formula; space group; case; method; hole mass (harmonic mean over directions) [m_e]
monoclinic Ga3P2N; Cc; [100] axis strained uniaxially by +3%; GLLB-SC; 0.310